Crystal  Functional  Shortest distance to an Pd atom at the most stable adsorption site [Å]  Adsorption height at the most stable site, measured from the clean surface's topmost atom [Å]  Bader charge at the most stable site [e]  Magnitude of the adatom's Hirshfeld magnetic moment (spin only) at the lowest-energy site [μ_B]  Energy in the hcp hollow less that in the fcc hollow [eV]
a single Si adatom on Pd(111)  GGA-PBEsol  2.26  1.58  1.02  0.00  -0.067